Calculated properties

- amorphous InZnO_x (In/Zn = 1/3), O atom (bonded to 1 In and 3 Zn; 2.49 Å from the defect) at an O vacancy with one H 3.0 Å away (charge -1; as H on metal; the missing O was bonded to 1 In and 3 Zn; the metals nearest to the vacant site are Zn at 1.4 Å, Zn at 1.5 Å, In at 2.1 Å, Zn at 2.5 Å and Zn at 3.2 Å): r2SCAN (remark: not checked against measurements; a learned potential made the glass; it may ionize in a larger cell; metals trap two of the electrons, and in HSE06 such forms are almost never as stable as charge +1; without the cell's charged background, about 0.2 eV higher per unit of positive charge; with the core hole its sign may differ) O 1s BE shift (initial state only) vs. mean O BE of the defect-free film 0.09 eV, initial-state O 1s core-level binding energy shift relative to the same atom in the defect-free structure -0.36 eV
- a-In–Ga–Zn–O with cation ratio In:Ga:Zn = 5:1:3, In atom (bonded to 5 O; 3.75 Å from the defect) at an O vacancy (charge +2; the missing O was bonded to 1 In and 3 Zn; nearest metals Zn at 2.2 Å, In at 2.2 Å, Zn at 2.3 Å, Zn at 2.3 Å and In at 2.8 Å): LAK on r²SCAN geometries (remark: such values missed their lab check, which had only other elements; a learned potential made the glass) indium-115 quadrupolar coupling C_Q -132 MHz
- reaction Co(CH3C(O)CHC(CH2)O)(acac)2* → Co(acac)2* + CH3C(O)CHC(CH2)O* on Al/Co-terminated CoAl(110), acac: acetylacetonate: harmonic transition-state theory on rev-vdW-DF2 (remark: this method missed its lab check on barriers; the program warned about an electronic state; close to its periodic image, so may depend on the cell's size; no saddle was found on the path) log10 of the backward rate constant in site⁻¹ s⁻¹ at 300 °C and unit coverages 2.5
- oxygen interstitial close to the amorphous Al2O3/amorphous In3GaZn2O8 interface, site in a-Al2O3 at 1.3 Å from interface no. 1, bound to 2 O in the +2 state and to 3 Al in the -2 state, Fermi energy at the a-In3GaZn2O8 valence band edge, vs. O2 molecules: r2SCAN (remark: one site in one model; includes a wider rearrangement of the stack; not converged with the cell's size; not checked against measurements) formation energy of the defect with charge q = 0 1.38 eV
- niobium mononitride (P-6m2), vacancy-assisted Zn migration, replacing nitrogen, with a nitrogen-site vacancy as its partner: optB86b-vdW on r²SCAN geometries (remark: not checked against measurements) binding energy of the solute–vacancy pair (positive values mean binding) 0.58 eV
- hydroxylated monoclinic HfO2(-111) slab carrying 2.3 bridging and 2.3 terminal OH groups per square nanometer, loss peak (mostly the O-H stretch of OH bonded to Hf) in the infrared difference spectrum (after less before, reacting groups only, field normal to the surface, 20 cm-1 line width) of the step O-H* + Si(nPr)Cl3 → O-Si(nPr)Cl2* + HCl, cell covering 1.3 square nanometres: r²SCAN+rVV10 (remark: not checked against measurements; the product may have lower forms) per-cell reduction in infrared intensity IIR, from peak height as a single-line equivalent 13 km/mol
- amorphous GaZnO_x (Ga/Zn = 2/1), O atom (bonded to 2 Ga and 2 Zn; 3.57 Å from the defect) at an O vacancy holding one H (charge +1; as H on metal; the missing O was bonded to 2 Ga and 2 Zn; nearest metals Ga at 2.2 Å, Zn at 2.4 Å, Ga at 2.4 Å, Zn at 2.6 Å and Ga at 3.5 Å): HSE06 on r²SCAN geometries (remark: such values missed their lab check; a learned potential made the glass) ¹⁷O quadrupolar coupling constant C_Q -3.00 MHz
- the reaction Ru(cymene)(chd)* → Ru(chd)* + cymene* on Ru(10-15) precovered with 11.8 H per nm², 1.69 nm² cell, chd: 1,3-cyclohexadiene, cymene: p-cymene: RPBE//rev-vdW-DF2 (remark: the barrier may be far too high, as the path may not begin at the reactant's lowest pose; the barrier may be far too high, as the top wasn't joined to the reactant; no saddle, as the path falls straight to the products) highest energy on the proposed pathway, relative to the vapour-phase reactant 0.61 eV
- an extra Sb atom in amorphous Ti42Si8N50, relaxed from the largest voids, mean over sites: RPBE on r²SCAN geometries (remark: the same calculation in r2SCAN missed its lab check; a learned potential made the glass; the glass settled further at some sites; single hops understate the barrier to diffusion) lowest single-hop migration barrier 2.30 eV, solution energy at the saddle point of the lowest-barrier hop, relative to bulk Sb 3.03 eV
- Ge(111):H with one H on every top-layer Ge atom, plus 6.4 adsorbed H per nm², removal of one surface atom as GeH3(g), simulation cell with a 1.25 nm² cross-section parallel to the surface: HSE06//r²SCAN+rVV10 (remark: not checked against measurements; a rebuilt layer, which a real surface needn't reach; an upper bound) removal energy at the easiest site found, with any ligands taken from the surface 3.08 eV
- palladium silicide (P-62m), point defect Al_Pd, lowest-energy inequivalent site: PBEsol on r²SCAN geometries (remark: not checked against measurements) dissolution energy of Al with elemental bulk Al and Pd as reference states 0.43 eV
- fcc Cu Σ17(410)[001] STGB with a solute W atom, solute swapped for a Cu atom 2.7 Å from the plane of the boundary, one per 0.79 nm² of boundary area: r2SCAN (remark: this method missed its lab check) segregation energy relative to a substitutional site in bulk Cu (negative = favorable segregation) -0.25 eV
- product complex of the gas-phase silylation Cu(hfac)(cod) + SiH4 → Cu(SiH3)(cod) + Hhfac, singlet; Hhfac: hexafluoroacetylacetone (enol), cod: 1,5-cyclooctadiene, hfac: hexafluoroacetylacetonate: ωB97X-D3(BJ) Cu-O internuclear distance for the bond broken in going from reactants to products 2.02 Å, Mayer bond order of the Cu–O bond broken in the reaction 0.44, H-Si internuclear distance for the bond broken in going from reactants to products 4.85 Å, Mayer bond order of the H–Si bond broken in the reaction 0.00, r(Cu–Si) for the bond made in the reaction 2.30 Å, Mayer bond order of the new Cu–Si bond made by the reaction 0.80
- the gas-phase dissociative ionization e⁻ + BCl2(OtBu) → BCl2 + OtBu⁺ (rearranged) + 2 e⁻: CCSD(T)//ωB97X-D3(BJ) (remark: not checked against measurements) thermodynamic threshold energy at 0 K 11.80 eV
- oxygen vacancy close to the interface between amorphous SiO2 and (010) β-Ga2O3, d = 5.8 Å from interface 1 into a-SiO2, local coordination 2 × Si: HISS (remark: one site in one model; includes a wider rearrangement of the stack; not converged with the cell's size; the same calculation in HSE06 missed its lab check) (+2/0) trap energy level above the β-Ga2O3 valence band (ET − EV) 3.06 eV
- substitutional N on an O site near the amorphous SiO2/amorphous InGaZnO4 interface, d = 5.5 Å from interface 1 into a-SiO2, local coordination 2 × Si: HISS (remark: one site in one model; the same calculation in HSE06 missed its lab check) defect level (0/-1) above EV of a-InGaZnO4 3.52 eV
- amorphous InGaO_x (In/Ga = 3/1), In atom (bonded to 5 O at 2.07 to 2.26 Å) (the higher in coupling of 2 such), undefected host, quenched structure no. 8: r2SCAN (remark: such values missed their lab check, which had only other elements; a learned potential made the glass) indium-115 quadrupolar coupling C_Q 198 MHz, η (EFG) 0.71
- transition state of the gas-phase protolysis Ru(dmpd)2 + HI → Ru(dmpd)I + Hdmpd, singlet path, step 1 of 2; Hdmpd: 2,4-dimethyl-1,3-pentadiene, dmpd: 2,4-dimethylpentadienyl: ωB97X-D3(BJ) magnitude of the imaginary vibrational frequency 493 cm^-1, Ru–H bond length (additional bond between the reactants) 1.72 Å, Ru–H Mayer BO (additional inter-reactant bond) 0.43, net charge of the first reactant fragment from Hirshfeld population analysis 0.48 e
- N in-diffusion saddle point for the mixed Al–Ru termination of RuAl(110), N coverage 5.3 nm⁻² (4 per cell), least strongly bound atom between its lowest-energy surface and subsurface (depth ≤ 2.15 Å) sites, others stay on the surface: rev-vdW-DF2 N vibrational frequency (lower of two transverse modes, frozen lattice) 476 cm^-1, ν⊥(N) (higher of two modes perpendicular to the path, fixed host) 726 cm^-1
- the gas-phase dissociative electron attachment e⁻ + PH2(hmds) → PH2⁻ + hmds, hmds: bis(trimethylsilyl)amido: PBE0-D3(BJ)//ωB97X-D3(BJ) (remark: not checked against measurements) thermodynamic threshold energy at 0 K 2.14 eV
- clean GaSb(110) surface, etch step *SbH + HF(g) → F (on 1 Ga) + *SbH-H (HF splitting its H-F bond; once the site has reacted with 1 HF), computational cell spanning 1.58 nm² in the surface plane: r²SCAN+rVV10 Sb-H distance at the transition state (a bond that the reaction forms) 1.85 Å, scissile F–H bond length in the transition structure 1.46 Å, ν_imag(TS) (lower bound) 622 cm^-1
- tantalum mononitride (P-6m2), Au diffusing interstitially: r2SCAN Bader atomic charge of gold in the transition-state configuration -0.33 e, transition-state gold magnetic moment 0 μB, defect relaxation volume in the saddle-point configuration 31.5 Å3, d_min(Au-N) at the TS 1.98 Å, d_min(Au-Ta) at the TS 2.38 Å
- baddeleyite (zirconium oxide), C_O-Cl_O associate, charge -2, spin 1/2, on the O site with 4 Zr at a mean 2.21 Å and the O site with 3 Zr at a mean 2.09 Å, about C1 symmetry, nucleus: Zr with 6 O at 2.11 to 2.28 Å and 1 Cl at 2.41 Å, with the most spin: PBEsol on HSE06 geometries (remark: hardly checked against measurements for such a metal; much of the isotropic part may be the PAW potential's error; the isotropic part is numerically unsure by about 3 MHz; the orbital term is left out, and may be large; the isotropic part lacks core polarization) ⁹¹Zr Fermi contact term A_iso 34.8 MHz
- vanadium trialuminide (I4/mmm), D0₂₂, [110] uniaxial-stress tension (transverse and shear stresses zero): r2SCAN (remark: not checked against measurements) nominal tensile strain at the stress maximum 17.5 %
- hexagonal La2O3 (P-3m1), F on O's site next to a vacancy of O, in its lowest form at each charge: DD-r²SCAN (remark: the spin is unsure; the supercell may bias an open shell's anisotropy; not checked against measurements) dΔE_f/dε for (001) in-plane biaxial strain (positive in tension), q = -2, εF = 0 at the VBM -192 meV/%, minimum ∂E_form/∂ε over orientations, uniaxial tension along [100] with lateral relaxation, charge state -2, Fermi level at Ev -44 meV/%, max. dE_f/dε over orientations (uniaxial stress ∥ [100], tensile ε > 0, q = -2, EF = E_VBM) -22 meV/%
- gas-phase reaction of Sn(N(CH3)2)4 with Si2H6 to form Sn(N(CH3)2)3(SiH3) and SiH3N(CH3)2: ωB97X-D3(BJ) activation entropy at 298 K and 1 bar relative to the separated reactants on the singlet surface -210.9 J/(mol K), ZPE(TS) − ΣZPE(isolated reactants) for the singlet path 16.5 kJ mol⁻¹
- BiSbTe3 (P2/m), point defect Au_Sb, ordered phase of the alloy: HSE06 (remark: this charge state isn't settled) closest gold–tellurium distance, charge state -2 2.68 Å, off-center displacement of Au (charge state -2) 1.33 Å
- HfZrO4 (Pc), La on Zr's site next to a vacancy of O, on the O site with 1 Hf + 2 Zr neighbours at a mean 2.11 Å, net spin 1 μB at charge -2 and 0 μB at charge -3: r²SCAN + one-dimensional multiphonon theory with HSE06 coupling (remark: one charge is never the lowest (negative U); such values missed their lab check badly, and real capture can be far faster) direct nonradiative multiphonon electron capture cross section at T = 300 K, initial charge state -2 6.7e-21 cm²
- gaseous SiCl(OMe)2, name: chlorodimethoxosilicon: binary-encounter-Bethe (BEB) theory on G0W0 levels//ωB97X-D3(BJ) (remark: not checked against measurements) total cross section for ionization by electron impact at 10 eV 0.151 Å², total cross section for ionization by electron impact at 12 eV 0.431 Å², total cross section for ionization by electron impact at 15 eV 1.91 Å², total cross section for ionization by electron impact at 20 eV 5.21 Å², total cross section for ionization by electron impact at 30 eV 10.2 Å², total cross section for ionization by electron impact at 50 eV 14.5 Å²
- rupture of the Si–N bond of Si(NH2)(OH)2-NH2 (a molecular model of silicon nitride) by the HF2⁻ anion together with the NH4⁺ cation in water, associative route in 1 M pre-associated etchant with 3 extra explicit solvent waters, an alternative to the lowest-lying route located: LC-ωPBE-D3(BJ)/SMD//B3LYP-D4 (remark: this method missed its lab check; ωB97M-V's Si-N barriers are far below those from measured etch rates) Gibbs free energy of activation ΔG‡ at 25 °C for the greatest climb from the reactants or any previously reached minimum 25.1 kJ mol⁻¹
- rhombohedral lanthanum aluminum oxide, point defect Rh_La: DD-RSH-CAM free-to-bound emission linewidth at 300 K (electron capture in charge state 0) 0.87 eV
- alpha-aluminium oxide, point defect Ir_Al, charge +3, spin 3/2, about C3 symmetry, nucleus: Ir with 6 O at 1.87 to 1.94 Å, part of the defect and with the most spin: PBEsol on HSE06 geometries local spin population from Voronoi analysis 1.341 electrons